Computed values

DFT-PBEsol predicts that CuAlCr4S8 (space group F-43m) has a net spin moment of 0.85 μB/atom.

rev-vdW-DF2 predicts that Sn5MgO6 (space group P4mm) (+2.25% biaxial strain in the (001) plane) has an effective mass of electrons of 0.39 m₀.

DFT-PBEsol gives wurtzite CdTe (space group P63mc) a lowest zone-center optical phonon frequency (negative if imaginary) of 26.97 cm^-1.

DFT-PBE gives IrCuAl₄ (space group No. 123) (remark: doubtful: it includes the strain energy of another functional's geometry) an E_form of -0.34 eV per atom.

DFT-PBEsol predicts that TaNb₂VO₁₀ (space group No. 81) (remark: doubtful) has a hole conductivity effective mass (directional harmonic mean) of 1.834 m₀.

DFT-PBE gives alpha-RbAlF4 (space group P4/mbm) an E_form of -3.35 eV per atom.

DFT-PBE gives Ag₆PAs (space group No. 123) a theoretical VBM–CBM gap of 0.00 eV.

DFT-PBEsol predicts that PdAu₄ (space group No. 12) (+3% equibiaxial strain in (010), other strain components zero) (remark: doubtful: the k-mesh, or the interpolation on it, may be too coarse) has an electronic DOS in a window of about ±0.2 eV centered on the Fermi energy of 0.364 states/eV per atom.